DFT-r2SCAN gives an O atom (bonded to 3 In and 1 Zn; 3.09 Å from the defect) at an O vacancy with one H 3.9 Å away (charge -1; as H on metal; the missing O was bonded to 2 In and 1 Zn; the metals nearest to the vacant site are Ga at 1.1 Å, Zn at 1.8 Å, Zn at 2.0 Å, In at 3.3 Å and Zn at 3.4 Å) in amorphous multicomponent oxide with In, Ga and Zn cations in a mole ratio of 3:1:1 (remark: not checked against measurements; a learned potential made the glass; it may ionize in a larger cell; metals trap two of the electrons, and in HSE06 such forms are almost never as stable as charge +1; without the cell's charged background, about 0.2 eV higher per unit of positive charge; with the core hole its sign may differ) an initial-state O 1s binding-energy shift (relative to its element's mean in the defect-free film) of -0.06 eV and an initial-state O 1s binding-energy shift (relative to the same atom without the defect) of 0.16 eV.
DFT-r2SCAN predicts that strontium replacing aluminum (SrAl) in wurtzite aluminum nitride (total magnetic moment 2 μB for q = +1 and 1 μB for q = 0) (remark: such energies were too low in their lab check) has a vertical emission energy if radiative (electron capture at charge +1) of 4.16 eV and a vertical photoionization energy (hole release from charge +1) of 0.74 eV.
rev-vdW-DF2 gives Nb incorporated at one Si lattice site lying 4.2 Å under the mixed Ru/Si termination of CsCl-type RuSi(110) a height of Nb above the clean surface's top atoms of -4.16 Å, a displacement of Nb from the lattice site of 0.06 Å, a distance from Nb to the nearest Ru of 2.55 Å, a distance from Nb to the nearest Si of 2.93 Å, a Bader charge of Nb of 1.30 e and a largest displacement of a host atom of 0.12 Å.
harmonic transition-state theory on r2SCAN+rVV10//rev-vdW-DF2 predicts that the surface reaction CH3CHCH* → CH3CCH* + H* over θ-CuAl2(101) (Al/Cu termination) (remark: the same calculation in rev-vdW-DF2 missed its lab check on barriers) has a log10 of the forward rate constant in s⁻¹ (200 °C) of 1.2, a log10 of the forward rate constant in s⁻¹ (300 °C) of 3.2, a log10 of the forward rate constant in s⁻¹ (400 °C) of 4.6 and a log10 of the backward rate constant in s⁻¹ (300 °C, per site at unit coverages) of 3.8.
ωB97M-V/SMD//B3LYP-D4 predicts that TS3 for Si–N cleavage in Si(NH2)2(OH)-NHSiH3 (Si3N4 cluster model) by HF in water (no further explicit waters, etchant at 1 mol/L, associative path; at this point: Si-N breaks) has a Si-N Wiberg bond order (bond to the leaving group) of 0.18, an intrinsic atomic orbital charge on the central Si of 1.81 e and an intrinsic atomic orbital charge on the leaving N of -0.98 e.
ωB97M-V/SMD//B3LYP-D4 predicts that H3O⁺-assisted Si–O scission of Si(NH2)(OH)2-OSiH3 (SiON cluster model) by H3PO4 in water (3 more waters included explicitly, 1 mol dm⁻³ etchant with its components already associated, proceeds associatively, not by the lowest path found) (remark: this method missed its lab check) has a Gibbs energy barrier at 25 °C (largest rise from the reactants or any minimum reached first) of 56.5 kJ/mol.
HSE06-D3(BJ) on r2SCAN+rVV10 geometries gives a ZrSSe (S-Zr-Se from the bottom) on ZrS2 bilayer in AbC BcA stacking (site order bottom to top, uppercase = anion, coherently strained layers) (remark: not checked against measurements; sensitive to the layer spacing, which this method didn't relax) an energy relative to AbC AbC stacking of 32.28 meV per unit cell.
DFT-r2SCAN predicts that germanium impurity atoms dissolved in cubic platinum dialuminide (Fm-3m, no. 225) (Δμ_i ≤ 0 and vacancy E_f ≥ 0 as the only bounds on the rich limits, no limits from other compounds) (remark: this method missed its lab check) has an equilibrium activation energy of diffusion by Al vacancies, from its most stable site (Pt-rich) of 2.13 eV and an equilibrium activation energy of diffusion by Al vacancies, from its most stable site (Al-rich) of 5.23 eV.
RPBE on r2SCAN geometries predicts that Zr on Ta's site in amorphous TaC (mean over sites) (remark: not checked against measurements; a learned potential made the glass; sites were chosen for an easy hop of the host's atom) has a binding energy to a neighbouring Ta vacancy (positive if they attract) of 0.26 eV, a barrier to hop into a neighbouring Ta vacancy of 0.97 eV and an activation energy of the vacancy hop relative to Ta's own (barrier difference less binding) of -0.68 eV.
ωB97M-V/SMD//B3LYP-D4 gives the wet-etch step in which aqueous F⁻ breaks the Si-H bond on silicon (modeled as the cluster Si(SiH3)3-H) (no explicit water beyond the model, etchant concentration 1 mol·L⁻¹, associative mechanism) (remark: this method missed its lab check; rough, as its top isn't a saddle; with so few waters the barrier may be far off) a gas-phase electronic part of the Gibbs energy barrier at 25 °C of 223.7 kJ/mol, a continuum solvation part of the Gibbs energy barrier at 25 °C of -119.3 kJ/mol, a zero-point part of the Gibbs energy barrier at 25 °C of -8.1 kJ/mol, a thermal enthalpy part of the Gibbs energy barrier at 25 °C of 0.9 kJ/mol and an entropic (-TΔS) part of the Gibbs energy barrier at 25 °C of -0.6 kJ/mol.
r2SCAN+rVV10 predicts that the reaction TiCl4 → TiCl3* + Cl* (dissociative adsorption) on adsorbate-free Au(111) (surface cell area 1.16 nm²) (remark: not checked against measurements) has an adsorption energy before reaction (negative if bound) of -0.68 eV and a reaction energy (from the separated reactants to the product) of -0.28 eV.
HSEsol predicts that As on Si's site next to Ga on Si's site in alpha-quartz SiO2 (P3221) (in its lowest form at each charge) (remark: not checked against measurements) has a relaxation volume (charge 0) of 3.8 Å³, a slope of the formation energy with tensile biaxial strain in the (001) plane (charge 0) of -10 meV/%, a slope of the formation energy with tensile strain under uniaxial stress along [100] (charge 0, minimum over orientations) of -18 meV/% and a slope of the formation energy with tensile strain under uniaxial stress along [100] (charge 0, maximum over orientations) of 15 meV/%.